Formula, System, Functional, Remark, "Pair binding energy (Ba_{Hf} (q = 0) + Sc_{Hf} (q = -1) ⇌ (Ba_{Hf}–Sc_{Hf}) (q = -1), positive if bound) [eV]"
baddeleyite-type hafnium dioxide, complex formed by Ba substituting for Hf and Sc substituting for Hf (Ba_{Hf}–Sc_{Hf}), PBE0, the host may rearrange around Ba_Hf–Sc_Hf(-1); the host may rearrange around Ba_Hf(0), 0.87